Computed values

formula; system; method; remark; O 1s binding energy (referenced to the vacuum level of the adsorbate-free surface, calibrated to one measured line) [eV]; O 1s core-level shift with respect to the substrate line [eV]
amorphous InGaZnO4 with 6.9 OH per nm²; "surface O atom (bonded to H and In, and to Al of the adsorbate; 0.7 Å above the adsorbate-free surface's top heavy atom) beside the adsorbed product of the step O-H* + O-AlMeCl* → (O)2AlCl* + CH4 (earlier: AlMe2Cl monomer binds at O-H and loses Me as CH4), coverage 0.86 per nm²"; HSE06 ΔSCF on r2SCAN+rVV10 geometries; "its lab check passed, but had no case like this; one small patch, and a learned potential made the glass; the surface is metastable, as it has a lower form; the product may have lower forms"; 536.66; 2.13